DFT results

orthorhombic YSc₂Hf₃Ir₆ (No. 71) by r2SCAN+SOC => density of states within about 0.4 eV of the Fermi level 0.521 states/eV per atom, energy of mixing from ScHfIr2 and YHfIr2 in the I4/mmm structure 4.689 meV/atom